First-principles data

r2SCAN gives rutile TiO2 [P42/mnm] (-2.4% uniaxial strain along [001]) (remark: doubtful) an electron effective mass m* of 0.83 m₀. In experiments on unstrained TiO2 (anatase, I41/amd), the electron mass is 1 m_e (smallest effective mass, slightly oxygen-deficient).
PBE predicts that O4 Ti1 W1 [P21/c] (uniaxial [100] strain of -1%) has a maximum first-shell Ti–neighbour separation r_max of 2.039 Å and an average transverse strain of 0.441 %.
PBE predicts that Ge2 Ir1 Pt7 Si6 [Pm] has a ΔEf of -0.62 eV atom⁻¹.
r2SCAN predicts that scandium monotelluride (ScTe) [P63/mmc] (+3% [11-20] uniaxial strain, lateral dimensions fixed) has a DOS near EF (about ±0.2 eV) of 0.596 states/eV per atom, an energy relative to the unstrained structure of 6.373 meV atom⁻¹ and a uniaxial stress (+ tensile, − compressive) of 2.726 GPa.